{"formula": "thermal ALD of Rh on Rh(111) from Rh(MeCp)(chd), then HI, then H2", "case": "doses: 10 Pa for 2 s then 100 Pa for 10 s then 100 Pa for 10 s, with 5 s purges, chd: 1,3-cyclohexadiene", "xc": "a mean-field microkinetic model on rev-vdW-DF2 (worse than guessing on published processes)", "remark": "this model missed its lab check; the model has no sink for the precursor's carbon, so any that stays limits growth; by-products leave only because the model's crowding weakens their binding; self-limited growth, with solid C favoured", "net Rh growth per cycle (300 °C) [atoms/nm²]": 0.16}